Simulation summary

1. gaseous GaMe2(nBu), name: butyldimethylgallium: r2SCAN-D4//ωB97X-D3(BJ) (remark: not checked against measurements; the ion is at best metastable) adiabatic electron affinity (EA_a) 0.03 eV, anion VDE 0.79 eV